DFT results

Ti vacancy in a stack of amorphous HfO2 between TiN(001) electrodes, in the electrode's outer plane at interface 1, at a site bonded to 5 N + 1 O, 8.6×10¹³ per cm² by HSE (remark: one site in one model; a hybrid's energy for a metal is a doubtful reference; not checked against measurements) -> formation energy at the electrode's Fermi level (against hcp Ti) 4.04 eV
F_O defect in a TiN(111)/orthorhombic Hf0.5Zr0.5O2/TiN(111) capacitor, 1.1 Å from the electrode's outer plane at interface 1, at a site bonded to 3 Ti + 1 Zr, 6.3×10¹³ per cm² by GGA-PBEsol (remark: one site in one model; includes another atom's leaving its site; not checked against measurements) -> formation energy at the metal gate Fermi level, chemical potentials from F2 and O2 molecules 0.84 eV
La_Zr substitutional defect in the TiN(001)/m-ZrO2(010)/TiN(001) heterostructure with 5.5 O/nm² in excess, 10.8 Å from the electrode's outer plane at interface 1, in the monoclinic ZrO2, at a site bonded to 7 O, 9.2×10¹³ per cm² by r²SCAN (remark: one site in one model; not checked against measurements) -> defect formation energy at the Fermi energy of the electrode relative to double-hcp lanthanum and hcp zirconium 1.58 eV
O vacancy in a stack of monoclinic HfO2(001) sandwiched between Ti3AlC(001) electrodes, 4.9 Å from the electrode's outer plane at interface 1, in the monoclinic HfO2, at a site bonded to 3 Hf, 7.5×10¹³ per cm² by r²SCAN (remark: one site in one model; not checked against measurements) -> formation energy at the metal gate Fermi level, chemical potential from O2 molecules 6.76 eV, O scavenging energy with the electrode interior taking up this site's O interstitially (negative = energy gain) 2.59 eV, gettering energy of this site's O at pre-existing C vacancies in the electrode (negative = favorable) 1.13 eV, ΔE for O transfer from this site to the nearest interface (negative = exothermic) 1.17 eV
O vacancy in amorphous HfO2 stack with Ru(0001) electrodes, 7.3 Å from the electrode's outer plane at interface 2, in the amorphous HfO2, at a site bonded to 4 Hf, 10.5×10¹³ per cm² by HSE (remark: one site in one model; includes another atom's leaving its site; includes a wider rearrangement of the stack; a lone defect's would differ; run without spin; not checked against measurements) -> formation energy at the metal gate Fermi level, chemical potential from O2 molecules 4.37 eV, O scavenging energy with the electrode interior taking up this site's O interstitially (negative = energy gain) 5.44 eV, ΔE for O transfer from this site to the nearest interface (negative = exothermic) 1.32 eV
V_O in an Mo(110)/a-Al2O3/Mo(110) stack with 6.2 extra O atoms per nm², 5.9 Å from the electrode's outer plane at interface 2, in the amorphous Al2O3, at a site bonded to 3 Al, 8.9×10¹³ per cm² by HSE (remark: one site in one model; not checked against measurements) -> formation energy at the metal gate Fermi level, chemical potential from O2 molecules 6.47 eV, O scavenging energy with the electrode interior taking up this site's O interstitially (negative = energy gain) 5.78 eV, ΔE for O transfer from this site to the nearest interface (negative = exothermic) 2.57 eV
interstitial O in a stack of monoclinic HfO2(010) between W(110) electrodes with 5.6 more O per nm², 3.5 Å inside the electrode from interface 1, 9.4×10¹³ per cm² by HSE (remark: one site in one model; includes a wider rearrangement of the stack; not checked against measurements) -> formation energy at the metal gate Fermi level, chemical potential from O2 molecules 0.56 eV
interstitial O in a stack of monoclinic HfO2(001) between TaN(001) electrodes, 7.5 Å from the electrode's outer plane at interface 1, in the monoclinic HfO2, 7.5×10¹³ per cm² by LAK (remark: one site in one model; the defect moves or rebonds away from this site; only one void was searched; not checked against measurements) -> formation energy at the metal gate Fermi level, chemical potential from O2 molecules -6.27 eV
O vacancy in a stack of orthorhombic Hf0.5Zr0.5O2 between W(001) electrodes with 6.0 more O per nm², 7.1 Å from the electrode's outer plane at interface 1, in the orthorhombic Hf0.5Zr0.5O2, at a site bonded to 1 Hf + 2 Zr, 7.5×10¹³ per cm² by r²SCAN (remark: one site in one model; only metastable here; not checked against measurements) -> formation energy at the metal gate Fermi level, chemical potential from O2 molecules 6.29 eV, O scavenging energy with the electrode interior taking up this site's O interstitially (negative = energy gain) 6.19 eV, ΔE for O transfer from this site to the nearest interface (negative = exothermic) 2.11 eV
Al on Ti's site in a stack of amorphous HfO2 and amorphous SiO2 between TiN(001) electrodes with 1.7 more O per nm², in the electrode's outer plane at interface 1 (with the amorphous HfO2), at a site bonded to 5 N + 1 O, 8.6×10¹³ per cm² by GGA-PBEsol (remark: one site in one model; not checked against measurements) -> formation enthalpy at the electrode's Fermi energy, relative to fcc Al and hcp Ti metals 1.57 eV